Calculated properties

harmonic transition-state theory on rev-vdW-DF2 run on the reaction CH3OH* → CH3O* + H* on Al-terminated RuAl(100) (remark: this method missed its lab check on barriers) finished: log10 of the forward rate constant in s⁻¹ (200 °C) = 10.9, log10 of the forward rate constant in s⁻¹ (300 °C) = 11.2, log10 of the forward rate constant in s⁻¹ (400 °C) = 11.4, log10 of the backward rate constant in s⁻¹ (300 °C, per site at unit coverages) = 2.3, log10 of the reaction probability per collision from the gas (300 °C) = 0.0
rev-vdW-DF2 run on the reaction C2H2* → 2 CH* on Ir(111) precovered with 23.3 B per nm², 1.03 nm² cell (remark: this method missed its lab check on clean surfaces' barriers; the surface itself rearranges; the layer rearranges into a lower form than its reference; the saddle has no imaginary mode on a rigid slab; the layer rearranges into a higher form than its reference, and a lower one may exist; the search may have missed a lower arrangement of the layer) finished: reverse activation barrier from the separately adsorbed products = 2.50 eV
LDA run on anatase TiO2/ZrO2 (100) superlattice, 2 and 1 cation planes in turn, stress-free, space group C2/m, the ideal anatase cell's axes, single domain at 0 K and fixed strain (remark: the same calculation in r2SCAN+rVV10 missed its lab check) finished: mean static permittivity = 42.2, static permittivity normal to the layers = 43.8, static permittivity along a = 43.8, static permittivity along b = 58.2, static permittivity along c = 24.7
detailed balance with unit sticking on optB88-vdW//rev-vdW-DF2 run on Rh(C2H4)2Cp adsorbed on Si-terminated MnP-type RhSi(011) (axes b < a < c) (remark: the same calculation in rev-vdW-DF2 missed its lab check on binding energies) finished: log10 of the desorption rate constant in s⁻¹ (200 °C) = 7.4, log10 of the desorption rate constant in s⁻¹ (300 °C) = 9.2, log10 of the desorption rate constant in s⁻¹ (400 °C) = 10.4
DD-PBE0 run on single F-for-O substitution in an amorphous oxide with cation composition In:Ga:Zn = 1:4:1, at the oxygen site bound to gallium at 1.81 and 1.91 Å and to indium at 2.12 Å before defect formation (remark: a learned potential made the glass; not checked against measurements; one site in one model) finished: reaction energy of filling the O vacancy (negative if favourable) (from ½F2, charge 0 when empty and +1 when filled, Fermi level at the conduction band minimum) = -4.50 eV, reaction energy of filling the O vacancy (negative if favourable) (from ½F2, charge +2 when empty and +1 when filled, Fermi level at the conduction band minimum) = -4.62 eV
r2SCAN on PBEsol geometries run on a-Ir65P35, melt-and-quench method (remark: a learned potential made the glass) finished: rough share of the projected density of states at the Fermi level (on Ir) = 94 %, rough share of the projected density of states at the Fermi level (on P) = 6 %
HSE06 on r2SCAN geometries run on amorphous InGaZnO4 of low density (5.53 g/cm³), O atom (bonded to 3 Ga; 2.99 Å from the defect) at interstitial H (charge -1; as H on metal; nearest metals Zn at 1.6 Å, Ga at 2.0 Å, Zn at 3.0 Å, Zn at 3.1 Å and In at 3.2 Å) (remark: such values missed their lab check; a learned potential made the glass; usually not the lowest form at this charge) finished: quadrupole coupling C_Q of ¹⁷O = 5.99 MHz
r²SCAN run on WN (No. 221), neutral tungsten vacancy, W chemical potential set to that of the pure element (remark: not checked against measurements) finished: formation energy = 4.1 eV
transition-state theory on r2SCAN+rVV10 run on bare W(110), reaction Hf(NEtMe)4 → C12H31HfN4* + H* (by C-H scission; Hf(NEtMe)4 = tetrakis(ethylmethylamido)hafnium) at a full inhibitor layer of butylphosphonic acid (bound by BuPO3H2 → PC4H10O3* + ½ H2; 5.4 per nm²), 1.48 nm² cell, gas at 10 Pa (remark: not checked against measurements; from a constrained structure, not a true saddle; the final products' energy is unknown; with estimated vibrations) finished: log10 of the net rate per site in s⁻¹, ignoring competing reactions (150 °C) = -89.0, log10 of the net rate per site in s⁻¹, ignoring competing reactions (250 °C) = -73.4, log10 of the net rate per site in s⁻¹, ignoring competing reactions (350 °C) = -62.8
harmonic transition-state theory on optB88-vdW//rev-vdW-DF2 run on the reaction SiN(CH3)2* + H* → HN(CH3)2* + Si* on Ni-terminated δ-Ni2Si(100) (axes b < a < c) (remark: the same calculation in rev-vdW-DF2 missed its lab check on barriers) finished: log10 of the forward rate constant in s⁻¹ (200 °C, per site at unit coverages) = -4.6, log10 of the forward rate constant in s⁻¹ (300 °C, per site at unit coverages) = -1.6, log10 of the forward rate constant in s⁻¹ (400 °C, per site at unit coverages) = 0.6
DD-PBE0 on HSE06 geometries run on AlN, aluminum-on-nitrogen antisite, charge -1, spin 1/2, about Cs symmetry, nucleus: N with 4 Al at 1.86 to 1.91 Å, 3.15 Å from the atom with the most spin, mean of 2 alike finished: isotropic ¹⁴N hyperfine coupling a = 21.7 MHz, axial ¹⁴N hyperfine coupling b (A∥ = a + 2b) = 3.46 MHz, net spin on the atom (in its Voronoi cell) = 0.072 electrons
a collision-limit estimate on PBE0-D3(BJ) run on the gas-phase reaction GaCl2(hfac) → GaCl2 + hfac, hfac: hexafluoroacetylacetonato (remark: not checked against measurements) finished: log10 of an upper bound on the high-pressure rate constant in s⁻¹ (200 °C) = -24.8, log10 of an upper bound on the high-pressure rate constant in s⁻¹ (300 °C) = -16.8, log10 of an upper bound on the high-pressure rate constant in s⁻¹ (400 °C) = -11.1
transition-state theory on ωB97M-V//r2SCAN+rVV10 run on hydroxylated monoclinic ZrO2(-111), with 4.5 bridging OH per nm², reaction O-[C3H9Si]* + MoO2Cl2 → O-MoO2Cl* + [C3H9Si]Cl at a full inhibitor layer of (dimethylamino)trimethylsilane (bound by SiMe3(NMe2) + H* → SiC3H9* + C2H7N; 3.0 per nm²), less one molecule per cell,, 1.33 nm² cell, gas at 10 Pa (remark: not checked against measurements; with estimated vibrations) finished: log10 of the rate constant of the reaction from the adsorbed state in s⁻¹ (400 °C) = 2.7
RPBE ΔSCF on r2SCAN+rVV10 geometries run on clean Rh(111), C atom (bonded to 3 H and Al, and to Rh of the surface; one of 2 alike) of intact adsorbed AlHMe2, adsorption density 1.01 nm⁻² (remark: its lab check passed, but had no case like this; at best metastable, as a reacted form is lower) finished: core-level C 1s binding energy (from the Fermi level, calibrated to one measured line) = 283.68 eV
LAK on r2SCAN geometries run on non-crystalline In–Ga–Zn oxide with [In]:[Ga]:[Zn] = 2:1:2, O atom (bonded to 1 In, 1 Ga and 2 Zn; to 1 In and 2 Zn without the defect; 2.62 Å from the defect) at an O vacancy holding two H (charge 0; as two H on metals; the missing O was bonded to 2 In and 2 Zn; nearest metals In at 2.2 Å, In at 2.2 Å, Zn at 2.6 Å, Zn at 3.1 Å and In at 3.7 Å) (remark: such values missed their lab check; a learned potential made the glass; the sign means little, as η is near 1) finished: quadrupole coupling C_Q of ¹⁷O = -1.46 MHz
r2SCAN+rVV10 run on SO2 on α-cristobalite SiO2(101) with 2.4 trimethylsiloxy and 2.4 OH groups per nm², molecularly adsorbed at 0.61 per nm² (remark: distant slab atoms move, so it may depend on the cell's size; one of several forms of this termination; at best metastable, as a reacted form is lower in r2SCAN+rVV10) finished: net Bader charge on the adsorbate = -0.04 e, vacuum level shift on adsorption = 0.10 eV